First-principles data

When Ca3ZnO4 (Pm-3m) is calculated with SCAN, the calculated lowest direct bandgap is 1.719 eV.